When HfRhCuSn in F-43m, no. 216 is calculated with r²SCAN, the intraband plasma frequency is 1.57 eV, the r.m.s. Fermi speed is 2.49 ×10⁵ m/s and the λ × ρ0 is 51.4 ×10⁻¹⁶ Ω m². We ran r²SCAN on CaRhPd2In4 in R-3m and found that its intraband plasma frequency is 4.80 eV, its r.m.s. Fermi speed is 6.74 ×10⁵ m/s, its λ × ρ0 is 15.2 ×10⁻¹⁶ Ω m², its minimum unscreened plasma frequency is 3.16 eV, its ħω_p (max) is 5.44 eV and its electrical resistivity times electron mean free path (ρ·λ) for transport along the best axis is 12.3 ×10⁻¹⁶ Ω m². When BaBi3 in Pm-3m, no. 221 is calculated with r²SCAN+rVV10, the intraband plasma frequency is 6.28 eV, the r.m.s. Fermi speed is 9.93 ×10⁵ m/s and the λ × ρ0 is 13.1 ×10⁻¹⁶ Ω m². When NbW2Mo in Immm is calculated with r²SCAN, the intraband plasma frequency is 6.87 eV, the r.m.s. Fermi speed is 8.58 ×10⁵ m/s, the λ × ρ0 is 9.59 ×10⁻¹⁶ Ω m², the minimum unscreened plasma frequency is 6.51 eV, the ħω_p (max) is 7.05 eV and the electrical resistivity times electron mean free path (ρ·λ) for transport along the best axis is 9.12 ×10⁻¹⁶ Ω m². When Sr2AuZn3Ge4 in P-4m2, no. 115 is calculated with r²SCAN, the intraband plasma frequency is 4.10 eV, the r.m.s. Fermi speed is 6.80 ×10⁵ m/s, the λ × ρ0 is 22.1 ×10⁻¹⁶ Ω m², the minimum unscreened plasma frequency is 3.44 eV, the ħω_p (max) is 4.39 eV and the electrical resistivity times electron mean free path (ρ·λ) for transport along the best axis is 20.0 ×10⁻¹⁶ Ω m². We ran r²SCAN on Hf4Ni15Al in P4/mmm and found that its intraband plasma frequency is 1.97 eV, its r.m.s. Fermi speed is 2.55 ×10⁵ m/s, its λ × ρ0 is 47.8 ×10⁻¹⁶ Ω m², its minimum unscreened plasma frequency is 1.35 eV, its ħω_p (max) is 2.22 eV and its electrical resistivity times electron mean free path (ρ·λ) for transport along the best axis is 36.7 ×10⁻¹⁶ Ω m². We ran r²SCAN on Sc4W2In3C3 in C2/c, no. 15 and found that its intraband plasma frequency is 2.94 eV, its r.m.s. Fermi speed is 4.21 ×10⁵ m/s, its λ × ρ0 is 26.0 ×10⁻¹⁶ Ω m², its minimum unscreened plasma frequency is 1.30 eV, its ħω_p (max) is 3.51 eV and its electrical resistivity times electron mean free path (ρ·λ) for transport along the best axis is 18.4 ×10⁻¹⁶ Ω m². When Y3WC3 in Cmcm, no. 63 is calculated with r²SCAN, the intraband plasma frequency is 2.14 eV, the r.m.s. Fermi speed is 3.12 ×10⁵ m/s, the λ × ρ0 is 36.0 ×10⁻¹⁶ Ω m², the minimum unscreened plasma frequency is 1.25 eV, the ħω_p (max) is 3.16 eV and the electrical resistivity times electron mean free path (ρ·λ) for transport along the best axis is 18.2 ×10⁻¹⁶ Ω m². When LaYIn2 in Fm-3m, no. 225 is calculated with r²SCAN, the intraband plasma frequency is 3.65 eV, the r.m.s. Fermi speed is 5.60 ×10⁵ m/s and the λ × ρ0 is 23.7 ×10⁻¹⁶ Ω m². We ran r²SCAN on Sr2MgAu3Al4 in P-4m2, no. 115 and found that its intraband plasma frequency is 4.92 eV, its r.m.s. Fermi speed is 6.62 ×10⁵ m/s, its λ × ρ0 is 13.7 ×10⁻¹⁶ Ω m², its minimum unscreened plasma frequency is 3.56 eV, its ħω_p (max) is 5.48 eV and its electrical resistivity times electron mean free path (ρ·λ) for transport along the best axis is 11.0 ×10⁻¹⁶ Ω m². When SrCu4AsP2 in P4/mmm, no. 123 is calculated with r²SCAN, the intraband plasma frequency is 4.06 eV, the r.m.s. Fermi speed is 5.76 ×10⁵ m/s, the λ × ρ0 is 18.5 ×10⁻¹⁶ Ω m², the minimum unscreened plasma frequency is 3.96 eV, the ħω_p (max) is 4.25 eV and the electrical resistivity times electron mean free path (ρ·λ) for transport along the best axis is 16.6 ×10⁻¹⁶ Ω m². We ran r²SCAN+rVV10 on FrCuCrTe3 in P21/m, no. 11 and found that its intraband plasma frequency is 1.98 eV, its r.m.s. Fermi speed is 4.26 ×10⁵ m/s, its λ × ρ0 is 57.5 ×10⁻¹⁶ Ω m², its minimum unscreened plasma frequency is 0.24 eV, its ħω_p (max) is 2.93 eV and its electrical resistivity times electron mean free path (ρ·λ) for transport along the best axis is 26.5 ×10⁻¹⁶ Ω m².